Calculated properties

Task: estimate the r²SCAN with semicore states result for a Zn atom (bonded to 4 O at 1.88 to 2.11 Å) in a-InGaZnO4 (cooling rate 3 K/ps) (melt-quench model no. 3, without defects) (remark: such values missed their lab check; a learned potential made the glass).
Answer: zinc-67 quadrupolar coupling C_Q 27.7 MHz